## tetragonal K2MgPbTe4 (potassium magnesium lead telluride) (I-42m, tetragonal)
HSE06 results
calculated band-gap energy: 0.84 eV

## triclinic RuSn4P4 (ruthenium tin phosphide) (P1, triclinic)
HSE06 results
ΔE_f: -0.22 eV atom⁻¹

## cubic Y3InN (yttrium indium nitride) (Pm-3m, cubic)
HSEsol results
electronic DOS in a window of about ±0.4 eV centered on the Fermi energy: 0.326 states/eV per atom

## hexagonal intermetallic NiCu2 (P-62m, hexagonal)
r2SCAN results
average volume per atom: 11.2 Å^3/atom

## Ti2Rh2BiAs (P-4m2)
r2SCAN results
ΔE_f: -0.77 eV atom⁻¹

## rhombohedral AlB4N5 (R3m, rhombohedral), +1% (0001) biaxial strain
GFN1-xTB (tight binding) results
average volume per atom: 7.0 Å^3/atom

## K2PbSnBi2 (P3m1)
PBEsol results
ΔE_f: -0.25 eV atom⁻¹

## tetragonal intermetallic Zr4MoPd (P4/mmm, tetragonal)
r2SCAN results
electronic DOS in a window of about ±0.2 eV centered on the Fermi energy: 1.167 states/eV per atom
unscreened plasma energy averaged over polarisation directions: 4.373 eV
intraband plasma frequency ω_p (E ∥ ab): 4.644 eV
Drude plasma energy ħω_p along the c axis: 3.774 eV
ρ_0λ averaged over transport directions: 9.687 10⁻¹⁶ Ω m²
ρλ figure of merit for basal-plane transport: 8.456 10⁻¹⁶ Ω m²

## orthorhombic ordered Ge1.5Si1.5C (Pmm2, orthorhombic), 6 GPa
HSE12s results
average volume per atom: 15.0 Å^3/atom

## In2Ga6Se7S (P3m1), +1% biaxial strain in the (0001) plane
r²SCAN+D3(BJ) results
lattice parameter a: 3.831 angstrom
lattice constant c: 32.39 angstrom
crystal density: 4.972 g/cm^3
average distance from each atom to its closest neighbor: 2.493 angstrom
min. In–1NN distance: 2.600 angstrom
longest In bond length in the first coordination shell: 2.610 angstrom

## hexagonal AuCuGa2O4 (gold copper gallium oxide) (P-6m2, hexagonal), 8 GPa
HSE06 results
remark: without LO-TO splitting
highest Γ-point phonon frequency: 790 1/cm

## monoclinic intermetallic MnFePt4Ni4 (P2/m, monoclinic)
PBEsol results
remark: not the ground state
electronic DOS in a window of about ±0.4 eV centered on the Fermi energy: 1.337 states/eV per atom
spin polarization near E_F: -22.55 %
G_Hill: 84.80 GPa
Young's modulus E in the Hill approximation: 225.4 GPa
highest phonon frequency at q = 0 for the cell used in the calculation: 298.3 1/cm
max. atomic spin moment m_s: 3.022 Bohr magnetons

## K4Pd2SO5 (Cm)
BLYP results
remark: doubtful: it includes the strain energy of another functional's geometry
K2PdO3–K2PdS3 mixing energy (C2/m endmembers as reference): 52.79 meV/atom

## trigonal silver phosphate (P-3m1, trigonal), ε_[11-20] = +0.5%, uniaxial
DD-PBE0 results
calculated direct band gap: 3.082 eV

## hexagonal HfVP (hafnium vanadium phosphide) (P-62m, hexagonal)
PBEsol results
second-order elastic constant C13: 130.2 GPa
second-order elastic constant C33: 255.9 GPa
second-order elastic constant C44: 146.6 GPa
max. atomic spin moment m_s: 0.641 Bohr magnetons
ν (Hill average): 0.258
longitudinal wave speed c_L in a polycrystal: 5.767 km s⁻¹

## monoclinic intermetallic CaY3Pt4Mg2 (C2, monoclinic)
GAM results
ΔE_f: -0.65 eV atom⁻¹

## cubic Li9NSe3 (Pm-3m, cubic)
PBEsol results
calculated direct band gap: 2.163 eV

## LiCaAs (P63/mmc)
HSE03 results
calculated direct band gap: 2.005 eV

## monoclinic Ga2FeAsS3 (Cm, monoclinic), at the lattice parameters of Ga2AlAsS3
r2SCAN results
electronic DOS in a window of about ±0.2 eV centered on the Fermi energy: 0.182 states/eV per atom
spin polarization near E_F: -65.31 %
max. atomic spin moment m_s: 3.655 Bohr magnetons

## monoclinic Y4Te3S4 (C2/m, monoclinic), +2.4% shear, axes [100] and [010]
PBEsol results
lowest optical phonon frequency at Γ (imaginary shown as negative): -32.62 1/cm
orientationally averaged electronic relative permittivity ε_r,∞: 9.171
orientationally averaged refractive index in the long-wavelength limit: 3.028

## 2H-AuAlO2 (P6_3/mmc, hexagonal)
HSE12s results
average volume per atom: 11.0 Å^3/atom

## orthorhombic Li2SnSSe2 (Imm2, orthorhombic)
PBEsol results
speed of sound (shear waves, polycrystal): 1.390 km s⁻¹
θ_D^el: 162.7 K

## rhombohedral ordered Hg0.8Mg0.2S (R3m, rhombohedral)
PET-MAD-S 1.6 (machine-learned potential) results
remark: without LO-TO splitting
highest Γ-point phonon frequency: 357 1/cm

## AlB2 (P6/mmm), +1% uniaxial strain along [0001]
HISS results
calculated band-gap energy: 0.00 eV

## rhombohedral AlGaSnI6 (aluminum gallium tin iodide) (R3, rhombohedral), ε_[1-100] = -0.5%, uniaxial
r²SCAN+D3(BJ) results
strain energy E_s: 0.057 meV/atom
tension-positive uniaxial stress: -0.088 GPa

## MgHg2Zn3S6 (P3m1)
PET-OMAD-S+D3(BJ) (machine-learned potential) results
ΔE_f: -0.73 eV atom⁻¹

## Li2S (Pnma)
r²SCAN+D3(BJ) results
lowest optical phonon frequency at Γ (imaginary shown as negative): 92.26 1/cm
orientationally averaged electronic relative permittivity ε_r,∞: 4.134
orientationally averaged refractive index in the long-wavelength limit: 2.033

## BaZrP2 (R-3m)
RPA@r²SCAN results
ΔE_f: -1.29 eV atom⁻¹

## tetragonal ordered Cs0.5Rb0.5HCl2 (I422, tetragonal)
PET-OMat-S (machine-learned potential) results
remark: without LO-TO splitting
highest Γ-point phonon frequency: 878 1/cm

## rhombohedral ThCdNAs (R-3m, rhombohedral), ε_[11-20] = +0.75%, uniaxial
revPBE0+SOC results
calculated direct band gap: 1.792 eV
strain energy E_s: 0.445 meV/atom
tension-positive uniaxial stress: 0.908 GPa

## chalcopyrite zinc germanium arsenide, ε_[100] = -3%, uniaxial
PBEsol results
strain energy E_s: 4.465 meV/atom
tension-positive uniaxial stress: -2.069 GPa

## trigonal CaZn5S4Te2 (P3m1, trigonal)
r2SCAN results
average volume per atom: 24.0 Å^3/atom